amorphous SiO$_2$ with 4.1 OH groups/nm², intact adsorbed (2,4-dimethylpentadienyl)(ethylcyclopentadienyl)ruthenium, at a coverage of 0.69/nm² by r²SCAN on r²SCAN+rVV10 geometries (remark: one small patch, and a learned potential made the glass; the surface is metastable, as it has a lower form) -> adsorbate-induced VL shift vs. the surface before adsorption -0.43 eV